Task: estimate the r²SCAN result for an O atom (bonded to 3 Ga; 3.94 Å from the defect) at interstitial H (charge +1; as a hydroxyl; nearest metals Ga at 2.5 Å, Ga at 2.6 Å, Ga at 2.6 Å, Ga at 3.1 Å and Ga at 3.2 Å) in amorphous In-Ga-Zn oxide (In:Ga:Zn = 1:4:1) (remark: not checked against measurements; a learned potential made the glass; without the cell's charged background, about 0.2 eV higher per unit of positive charge; with the core hole its sign may differ).
Answer: ΔEB(O 1s, initial state) with respect to the pristine-film O average 0.67 eV and O 1s BE shift (initial state only, same atom, defective minus pristine) 0.11 eV

Q: What does r²SCAN give for an O atom (bonded to 1 Ga and 2 Zn; 3.92 Å from the defect) at an O vacancy (charge +2; the missing O was bonded to 3 Ga; nearest metals Ga at 2.0 Å, Ga at 2.2 Å, Ga at 2.2 Å, Ga at 3.1 Å and Ga at 3.6 Å) in amorphous Ga-Zn-O with Ga:Zn = 5:1 (remark: not checked against measurements; a learned potential made the glass; without the cell's charged background, about 0.2 eV higher per unit of positive charge; with the core hole its sign may differ)?
A: The ΔEB(O 1s, initial state) with respect to the pristine-film O average is -0.21 eV and the O 1s BE shift (initial state only, same atom, defective minus pristine) is 0.15 eV.

Task: estimate the r²SCAN result for an O atom (bonded to 3 In and 1 Zn; 2.64 Å from the defect) at interstitial H (charge -1; as H on metal; nearest metals In at 1.8 Å, Zn at 2.2 Å, In at 2.8 Å, In at 3.2 Å and In at 3.2 Å) in amorphous In-Ga-Zn oxide (In:Ga:Zn = 10:1:1) (remark: not checked against measurements; a learned potential made the glass; usually not the lowest form at this charge; includes a lasting rearrangement of the glass; without the cell's charged background, about 0.2 eV higher per unit of positive charge; with the core hole its sign may differ).
Answer: ΔEB(O 1s, initial state) with respect to the pristine-film O average 0.10 eV and O 1s BE shift (initial state only, same atom, defective minus pristine) -0.24 eV

Q: What does r²SCAN give for an O atom (bonded to 1 Ga and 2 Zn; 2.66 Å from the defect) at an O vacancy (charge +2; the missing O was bonded to 2 Ga and 1 Zn; nearest metals Zn at 1.8 Å, Ga at 2.1 Å, Ga at 2.6 Å, Zn at 3.0 Å and Ga at 3.3 Å) in amorphous Ga-Zn-O with Ga:Zn = 2:1 (remark: not checked against measurements; a learned potential made the glass; without the cell's charged background, about 0.2 eV higher per unit of positive charge; with the core hole its sign may differ)?
A: The ΔEB(O 1s, initial state) with respect to the pristine-film O average is -0.20 eV and the O 1s BE shift (initial state only, same atom, defective minus pristine) is 0.04 eV.

Q: What does r²SCAN give for an O atom (bonded to 1 In and 2 Ga; 3.52 Å from the defect) at an O vacancy holding one H (charge -1; as H on metal; the missing O was bonded to 3 Ga; nearest metals Ga at 2.0 Å, Ga at 2.0 Å, Ga at 2.6 Å, In at 3.2 Å and Ga at 3.3 Å) in amorphous In-Ga-O with In:Ga = 1:2 (remark: not checked against measurements; a learned potential made the glass; metals trap two of the electrons, and in HSE06 such forms are almost never as stable as charge +1; without the cell's charged background, about 0.2 eV higher per unit of positive charge; with the core hole its sign may differ)?
A: The ΔEB(O 1s, initial state) with respect to the pristine-film O average is -0.11 eV and the O 1s BE shift (initial state only, same atom, defective minus pristine) is -0.41 eV.

Task: estimate the r²SCAN result for an O atom (bonded to 4 Zn; 3.40 Å from the defect) at an O vacancy holding one H (charge -1; as H on metal; the missing O was bonded to 2 In and 2 Zn; nearest metals In at 2.2 Å, In at 2.3 Å, Zn at 2.4 Å, Ga at 2.9 Å and Zn at 3.0 Å) in a-InGaZnO (In:Ga:Zn = 2:1:3) (remark: not checked against measurements; a learned potential made the glass; it may ionize in a larger cell; metals trap two of the electrons, and in HSE06 such forms are almost never as stable as charge +1; without the cell's charged background, about 0.2 eV higher per unit of positive charge; with the core hole its sign may differ).
Answer: ΔEB(O 1s, initial state) with respect to the pristine-film O average 0.52 eV and O 1s BE shift (initial state only, same atom, defective minus pristine) 0.06 eV

Task: estimate the r²SCAN result for an O atom (bonded to 3 In; 2.76 Å from the defect) at an O vacancy (charge +2; the missing O was bonded to 4 In; nearest metals In at 2.2 Å, In at 2.4 Å, In at 2.5 Å, In at 2.7 Å and In at 3.6 Å) in amorphous In-Ga-Zn oxide (In:Ga:Zn = 4:1:1) (remark: not checked against measurements; a learned potential made the glass; without the cell's charged background, about 0.2 eV higher per unit of positive charge; with the core hole its sign may differ).
Answer: ΔEB(O 1s, initial state) with respect to the pristine-film O average 0.00 eV and O 1s BE shift (initial state only, same atom, defective minus pristine) 0.41 eV

Q: What does r²SCAN give for an O atom (bonded to 3 Ga; 3.77 Å from the defect) at an O vacancy holding one H (charge +1; as H on metal; the missing O was bonded to 3 Ga; nearest metals Ga at 1.9 Å, Ga at 2.2 Å, Ga at 2.5 Å, Ga at 3.4 Å and Ga at 3.4 Å) in amorphous In-Ga-O with In:Ga = 1:5 (remark: not checked against measurements; a learned potential made the glass; includes a lasting rearrangement of the glass; without the cell's charged background, about 0.2 eV higher per unit of positive charge; with the core hole its sign may differ)?
A: The ΔEB(O 1s, initial state) with respect to the pristine-film O average is -0.25 eV and the O 1s BE shift (initial state only, same atom, defective minus pristine) is -0.04 eV.

Task: estimate the r²SCAN result for an O atom (bonded to 3 In and 1 Ga; 2.71 Å from the defect) at an O vacancy holding one H (charge +1; as H on metal; the missing O was bonded to 2 In and 1 Ga; nearest metals In at 1.9 Å, In at 2.1 Å, Ga at 2.7 Å, Ga at 3.1 Å and Ga at 3.4 Å) in a-InGaZnO (In:Ga:Zn = 3:2:1) (remark: not checked against measurements; a learned potential made the glass; without the cell's charged background, about 0.2 eV higher per unit of positive charge; with the core hole its sign may differ).
Answer: ΔEB(O 1s, initial state) with respect to the pristine-film O average -0.19 eV and O 1s BE shift (initial state only, same atom, defective minus pristine) 0.04 eV

Q: What does r²SCAN give for an O atom (bonded to 2 In and 1 Zn; to 2 In and 2 Zn without the defect; 2.74 Å from the defect) at an O vacancy holding one H (charge +1; as H on metal; the missing O was bonded to 4 In; nearest metals In at 2.0 Å, In at 2.3 Å, In at 2.5 Å, In at 2.9 Å and Zn at 3.4 Å) in amorphous In-Zn oxide (In:Zn = 5:1) (remark: not checked against measurements; a learned potential made the glass; without the cell's charged background, about 0.2 eV higher per unit of positive charge; with the core hole its sign may differ)?
A: The ΔEB(O 1s, initial state) with respect to the pristine-film O average is -0.65 eV and the O 1s BE shift (initial state only, same atom, defective minus pristine) is -0.35 eV.

Task: estimate the r²SCAN result for an O atom (bonded to 3 Ga; 2.62 Å from the defect) at an O vacancy holding one H (charge -1; as H on metal; the missing O was bonded to 3 Ga; nearest metals Ga at 1.4 Å, Ga at 1.5 Å, Ga at 2.6 Å, Ga at 2.8 Å and Ga at 3.4 Å) in amorphous Ga2O3 (a-Ga2O3) (remark: not checked against measurements; a learned potential made the glass; the structure isn't a minimum in HSE06; metals trap two of the electrons; without the cell's charged background, about 0.2 eV higher per unit of positive charge; with the core hole its sign may differ).
Answer: ΔEB(O 1s, initial state) with respect to the pristine-film O average 0.13 eV and O 1s BE shift (initial state only, same atom, defective minus pristine) -0.21 eV

Task: estimate the r²SCAN result for an O atom (bonded to 1 In, 1 Ga and 1 Zn; 3.56 Å from the defect) at an O vacancy holding one H (charge -1; as H on metal; the missing O was bonded to 2 Ga and 1 Zn; nearest metals Ga at 1.4 Å, Zn at 1.9 Å, Ga at 2.3 Å, Ga at 3.0 Å and Zn at 3.4 Å) in amorphous InGaZnO4 (a-InGaZnO4) (remark: not checked against measurements; a learned potential made the glass; it may ionize in a larger cell; metals trap two of the electrons, and in HSE06 such forms are almost never as stable as charge +1; without the cell's charged background, about 0.2 eV higher per unit of positive charge; with the core hole its sign may differ).
Answer: ΔEB(O 1s, initial state) with respect to the pristine-film O average -0.15 eV and O 1s BE shift (initial state only, same atom, defective minus pristine) -0.14 eV

Task: estimate the r²SCAN result for an O atom (bonded to 2 In and 1 Ga; 2.95 Å from the defect) at interstitial H (charge +1; as a hydroxyl; nearest metals Zn at 2.4 Å, Zn at 2.4 Å, In at 2.7 Å, In at 2.9 Å and Ga at 3.0 Å) in amorphous In-Ga-Zn oxide (In:Ga:Zn = 3:1:1) (remark: not checked against measurements; a learned potential made the glass; without the cell's charged background, about 0.2 eV higher per unit of positive charge; with the core hole its sign may differ).
Answer: ΔEB(O 1s, initial state) with respect to the pristine-film O average 0.39 eV and O 1s BE shift (initial state only, same atom, defective minus pristine) 0.17 eV

Q: What does r²SCAN give for an O atom (bonded to 3 In and 1 Zn; 2.44 Å from the defect) at an O vacancy with one H 2.3 Å away (charge -1; as H on metal; the missing O was bonded to 1 In and 3 Zn; the metals nearest to the vacant site are In at 1.5 Å, Zn at 1.7 Å, Zn at 1.9 Å, Zn at 2.4 Å and Zn at 3.4 Å) in amorphous In-Zn-O with In:Zn = 1:1 (remark: not checked against measurements; a learned potential made the glass; it may ionize in a larger cell; metals trap two of the electrons, and in HSE06 such forms are almost never as stable as charge +1; without the cell's charged background, about 0.2 eV higher per unit of positive charge; with the core hole its sign may differ)?
A: The ΔEB(O 1s, initial state) with respect to the pristine-film O average is 0.45 eV and the O 1s BE shift (initial state only, same atom, defective minus pristine) is 0.10 eV.

Task: estimate the r²SCAN result for an O atom (bonded to 3 In and 1 Zn; 2.53 Å from the defect) at an O vacancy with one H 2.1 Å away (charge -1; as H on metal; the missing O was bonded to 3 In and 1 Zn; the metals nearest to the vacant site are Zn at 1.7 Å, In at 1.7 Å, In at 2.1 Å, In at 2.6 Å and Zn at 3.6 Å) in a-InGaZnO (In:Ga:Zn = 2:1:2) (remark: not checked against measurements; a learned potential made the glass; it may ionize in a larger cell; metals trap two of the electrons, and in HSE06 such forms are almost never as stable as charge +1; without the cell's charged background, about 0.2 eV higher per unit of positive charge; with the core hole its sign may differ).
Answer: ΔEB(O 1s, initial state) with respect to the pristine-film O average -0.19 eV and O 1s BE shift (initial state only, same atom, defective minus pristine) -0.27 eV

Task: estimate the r²SCAN result for an O atom (bonded to 2 Ga and 1 Zn; 3.52 Å from the defect) at an O vacancy holding one H (charge +1; as H on metal; the missing O was bonded to 2 Ga and 1 Zn; nearest metals Ga at 1.6 Å, Ga at 2.0 Å, Zn at 2.5 Å, Zn at 3.1 Å and Zn at 3.3 Å) in amorphous Ga-Zn-O with Ga:Zn = 1:1 (remark: not checked against measurements; a learned potential made the glass; without the cell's charged background, about 0.2 eV higher per unit of positive charge; with the core hole its sign may differ).
Answer: ΔEB(O 1s, initial state) with respect to the pristine-film O average 0.29 eV and O 1s BE shift (initial state only, same atom, defective minus pristine) 0.02 eV

Q: What does r²SCAN give for an O atom (bonded to 3 In and 1 Zn; 3.27 Å from the defect) at an O vacancy holding one H (charge -1; as H on metal; the missing O was bonded to 4 In; nearest metals In at 1.7 Å, In at 1.8 Å, In at 2.2 Å, In at 2.4 Å and Zn at 3.2 Å) in a-InGaZnO (In:Ga:Zn = 5:1:3) (remark: not checked against measurements; a learned potential made the glass; it may ionize in a larger cell; metals trap two of the electrons, and in HSE06 such forms are almost never as stable as charge +1; without the cell's charged background, about 0.2 eV higher per unit of positive charge; with the core hole its sign may differ)?
A: The ΔEB(O 1s, initial state) with respect to the pristine-film O average is -0.22 eV and the O 1s BE shift (initial state only, same atom, defective minus pristine) is -0.10 eV.

Task: estimate the r²SCAN result for an O atom (bonded to 1 In and 2 Ga; 3.80 Å from the defect) at interstitial H (charge -1; as H on metal; nearest metals In at 1.9 Å, In at 2.0 Å, Ga at 2.7 Å, In at 3.1 Å and Zn at 3.2 Å) in a-InGaZnO (In:Ga:Zn = 2:3:1) (remark: not checked against measurements; a learned potential made the glass; usually not the lowest form at this charge; includes a lasting rearrangement of the glass; without the cell's charged background, about 0.2 eV higher per unit of positive charge; with the core hole its sign may differ).
Answer: ΔEB(O 1s, initial state) with respect to the pristine-film O average 0.21 eV and O 1s BE shift (initial state only, same atom, defective minus pristine) -0.12 eV

Q: What does r²SCAN give for an O atom (neighbours In at 2.09 Å (which has 5 O), In at 2.18 Å (6 O), In at 2.22 Å (6 O), In at 2.27 Å (6 O)) in amorphous In2O3 (a-In2O3) (quenched sample no. 7, free of defects) (remark: not checked against measurements; a learned potential made the glass)?
A: The ΔEB(O 1s, initial state) with respect to the pristine-film O average is -0.05 eV.

Q: What does r²SCAN give for an O atom (bonded to 3 In and 1 Zn; 3.56 Å from the defect) at an O vacancy (charge +2; the missing O was bonded to 4 In; nearest metals In at 2.4 Å, In at 2.4 Å, In at 2.7 Å, In at 2.9 Å and Zn at 3.6 Å) in amorphous In-Zn-O with In:Zn = 2:1 (remark: not checked against measurements; a learned potential made the glass; without the cell's charged background, about 0.2 eV higher per unit of positive charge; with the core hole its sign may differ)?
A: The ΔEB(O 1s, initial state) with respect to the pristine-film O average is -0.05 eV and the O 1s BE shift (initial state only, same atom, defective minus pristine) is 0.33 eV.

Task: estimate the r²SCAN result for an O atom (neighbours Ga at 1.91 Å (which has 4 O), Ga at 1.98 Å (5 O), In at 2.28 Å (6 O), In at 2.32 Å (6 O)) in amorphous In-Ga-O with In:Ga = 2:1 (quenched sample no. 7, free of defects) (remark: not checked against measurements; a learned potential made the glass).
Answer: ΔEB(O 1s, initial state) with respect to the pristine-film O average 0.69 eV

Task: estimate the r²SCAN result for an O atom (bonded to 1 In and 3 Zn; 2.80 Å from the defect) at an O vacancy (charge +2; the missing O was bonded to 3 In and 1 Zn; nearest metals In at 2.3 Å, In at 2.4 Å, In at 2.7 Å, Zn at 2.8 Å and Zn at 3.2 Å) in amorphous In-Zn oxide (In:Zn = 1:5) (remark: not checked against measurements; a learned potential made the glass; without the cell's charged background, about 0.2 eV higher per unit of positive charge; with the core hole its sign may differ).
Answer: ΔEB(O 1s, initial state) with respect to the pristine-film O average 0.41 eV and O 1s BE shift (initial state only, same atom, defective minus pristine) 0.28 eV

Q: What does r²SCAN give for an O atom (bonded to 2 In and 2 Zn; 3.69 Å from the defect) at interstitial H (charge -1; as H on metal; nearest metals Zn at 1.6 Å, Zn at 1.7 Å, Zn at 2.9 Å, Zn at 3.1 Å and Zn at 3.2 Å) in a-InGaZnO (In:Ga:Zn = 1:3:6) (remark: not checked against measurements; a learned potential made the glass; usually not the lowest form at this charge; includes a lasting rearrangement of the glass; without the cell's charged background, about 0.2 eV higher per unit of positive charge; with the core hole its sign may differ)?
A: The ΔEB(O 1s, initial state) with respect to the pristine-film O average is 0.13 eV and the O 1s BE shift (initial state only, same atom, defective minus pristine) is -0.05 eV.

Q: What does r²SCAN give for an O atom (bonded to 3 Ga; 2.58 Å from the defect) at an O vacancy with two H 2.2 and 4.7 Å away (charge +2; as one H on metal and a hydroxyl; the missing O was bonded to 2 In, 1 Ga and 1 Zn; the metals nearest to the vacant site are Zn at 2.0 Å, Ga at 2.1 Å, In at 2.5 Å, In at 2.9 Å and Ga at 3.2 Å) in a-InGaZnO (In:Ga:Zn = 1:2:1) (remark: not checked against measurements; a learned potential made the glass; without the cell's charged background, about 0.2 eV higher per unit of positive charge; with the core hole its sign may differ)?
A: The ΔEB(O 1s, initial state) with respect to the pristine-film O average is 0.22 eV and the O 1s BE shift (initial state only, same atom, defective minus pristine) is 0.14 eV.

Task: estimate the r²SCAN result for an O atom (neighbours Zn at 1.99 Å (which has 4 O), Zn at 2.09 Å (4 O), In at 2.10 Å (5 O), In at 2.25 Å (6 O); 1.68 Å from the defect) at an O vacancy (charge +2; the missing O was bonded to 2 In and 2 Zn; nearest metals Zn at 1.9 Å, In at 1.9 Å, Zn at 2.0 Å, In at 2.5 Å and Zn at 3.0 Å) in amorphous In-Zn-O with In:Zn = 1:2 (remark: not checked against measurements; a learned potential made the glass; without the cell's charged background, about 0.2 eV higher per unit of positive charge; with the core hole its sign may differ).
Answer: ΔEB(O 1s, initial state) with respect to the pristine-film O average 0.61 eV and O 1s BE shift (initial state only, same atom, defective minus pristine) 0.70 eV

Task: estimate the r²SCAN result for an O atom (bonded to 1 Ga and 3 Zn; 2.99 Å from the defect) at an O vacancy holding two H (charge +2; as one H on metal and a hydroxyl; the missing O was bonded to 1 Ga and 3 Zn; nearest metals Zn at 1.7 Å, Zn at 2.0 Å, Zn at 2.9 Å, Ga at 3.0 Å and Zn at 3.1 Å) in amorphous Ga-Zn-O with Ga:Zn = 1:2 (remark: not checked against measurements; a learned potential made the glass; includes a lasting rearrangement of the glass; without the cell's charged background, about 0.2 eV higher per unit of positive charge; with the core hole its sign may differ).
Answer: ΔEB(O 1s, initial state) with respect to the pristine-film O average 0.20 eV and O 1s BE shift (initial state only, same atom, defective minus pristine) 0.02 eV

Task: estimate the r²SCAN result for an O atom (bonded to 1 In and 2 Ga; 2.50 Å from the defect) at an O vacancy holding one H (charge -1; as H on metal; the missing O was bonded to 2 In and 1 Ga; nearest metals Ga at 1.5 Å, In at 1.8 Å, In at 2.3 Å, Ga at 3.0 Å and Ga at 3.3 Å) in amorphous In-Ga-O with In:Ga = 1:1 (remark: not checked against measurements; a learned potential made the glass; it may ionize in a larger cell; metals trap two of the electrons, and in HSE06 such forms are almost never as stable as charge +1; without the cell's charged background, about 0.2 eV higher per unit of positive charge; with the core hole its sign may differ).
Answer: ΔEB(O 1s, initial state) with respect to the pristine-film O average 0.17 eV and O 1s BE shift (initial state only, same atom, defective minus pristine) 0.10 eV

Q: What does r²SCAN give for an O atom (bonded to 1 Ga and 2 Zn; 3.61 Å from the defect) at an O vacancy (charge 0; the missing O was bonded to 1 Ga and 3 Zn; nearest metals Ga at 1.4 Å, Zn at 1.7 Å, Zn at 2.0 Å, Zn at 2.3 Å and Zn at 3.4 Å) in amorphous Ga-Zn-O with Ga:Zn = 1:5 (remark: not checked against measurements; a learned potential made the glass; with the core hole its sign may differ)?
A: The ΔEB(O 1s, initial state) with respect to the pristine-film O average is -0.13 eV and the O 1s BE shift (initial state only, same atom, defective minus pristine) is 0.05 eV.